crystal & space group & system & functional & {001} Wulff area fraction [%] \\
\hline
CuMg4O5 & I4/mmm & - & r²SCAN & 31 \\
UMg4ON4 & #87 & face: (0 0 1) & r²SCAN & 45 \\
PrRuSi (praseodymium ruthenium silicide) & #129 & face: (0 0 1) & PBEsol & 52 \\
Hf4WC4N & I4/m & face: (0 0 1) & r2SCAN+rVV10 & 34 \\
Li4RuH6 (lithium ruthenium hydride) & #128 & face: (0 0 1) & r2SCAN+rVV10 & 0.0 \\
DyOCl & P4/nmm & face: (0 0 1) & r²SCAN & 70 \\
BiSb4Te2 & #166 & face: (0 0 1) & r2SCAN+D4 & 15 \\
Ba2HfO4 & I4/mmm & face: (0 0 1) & r²SCAN & 44 \\
ordered In0.5Ga0.5Bi & #122 & - & r2SCAN+rVV10 & 0.0 \\
Ti6O11 (titanium oxide) & #12 & face: (0 0 1) & r²SCAN & 25 \\
Mg5Zn2NiO8 (magnesium zinc nickel oxide) & #123 & face: (0 0 1) & r2SCAN+U & 35 \\
Ti4MoN4 & I4/m & face: (0 0 1) & r²SCAN & 34 \\